With BEEF-vdW, we obtain for ZnAu3Sc4 in P4/mmm a C33 of 122.2 GPa, a C44 of 50.60 GPa, a polycrystalline Poisson's ratio ν (Hill average) of 0.312, a speed of sound (longitudinal, polycrystalline) of 3.978 km/s, a polycrystalline transverse sound velocity of 2.078 km/s and an elastic-constant Debye temperature TD of 255.9 K.
Calculations on AgCuS in Cmcm (-2% biaxial strain in the (001) plane) with r2SCAN yield an E_strained − E_unstrained of 7.827 meV per atom and a mean biaxial stress (tension positive) of -3.461 GPa.
Calculations on ZnCdPb2Se4 in P3m1 with PET-MAD-S 1.6 (machine-learned potential) yield a heat of formation of -0.6 eV/atom.
With PBEsol, we obtain for GaScH4F2 in I4/mmm a heat of formation of -1.1 eV/atom.
Calculations on ZnMg3STe3 in R3m with PBEsol yield an orientationally averaged effective hole mass (harmonic average) of 0.335 m_0, a VRH shear modulus G of 15.46 GPa, an E_VRH of 41.43 GPa, a C11 of 67.91 GPa and a C12 of 31.59 GPa.
With LDA, we obtain for C18H15BrF3NO in P1 an orientationally averaged effective hole mass (harmonic average) of 2.851 m_0.
With HSE06, we obtain for Sc8Si in I4/mmm a heat of formation of -0.1 eV/atom.
Calculations on IrMoTaMn in F-43m with r2SCAN (remark: doubtful) yield a volume of 15 Å3/atom.
Calculations on CoRhCaP2 in I-4m2 (at 16 GPa) with r2SCAN-L yield a net magnetic moment μ of 0.1 μB/atom.
With HISS, we obtain for Cu3Ti2Ta2 in P3m1 a density of states within about 0.2 eV of the Fermi energy of 0.673 states/eV per atom.
Calculations on Co3Ru2Cu2 in C2/m (on the lattice of Co3Ni2Cu2) with HSE03 yield a theoretical band gap Eg of 0.0 eV.
Calculations on NiSr2H4 in I4/mmm with r2SCAN yield a me* of 0.31 m_0.